| crystal | space group | system | functional | result |
|---|---|---|---|---|
| FeCo3Al2 | P4/mmm | - | WC | DOS within ~0.4 eV of E_F 0.497 states/eV per atom; spin polarization P close to the Fermi level -8.37 %; largest atomic spin magnetic moment 2.800 Bohr magnetons |
| Rh3Cu6InSn2 | C2/m | under +3% shear between [010] and [100] | optB88-vdW | DOS within ~0.4 eV of E_F 0.376 states/eV per atom |
| Zr3N2S | P63/mmc | - | DFT (LDA) | DOS within ~0.4 eV of E_F 0.313 states/eV per atom |
| Al3CuNi2 | Imma | - | DFT (PBEsol) | DOS within ~0.4 eV of E_F 0.392 states/eV per atom; modulus of rigidity (Hill average) 72.86 GPa; Young's modulus E in the Hill approximation 185.3 GPa; highest Γ-point phonon frequency of the simulation cell 390.1 cm^-1; mixing energy relative to AlCu and AlNi in the P6/mmm structure -10.66 meV per atom; ν_H 0.272 |